## polycrystalline fcc Rh interconnect line with a 1 nm nonconducting liner, trench twice as deep as wide, 295 K, diffuse walls, no grain boundaries
PBEsol + a Boltzmann-Landauer line model results
remark: not checked against measurements; some of the line model's inputs missed their lab checks
line resistance (12 nm trench width): 272 Ω/μm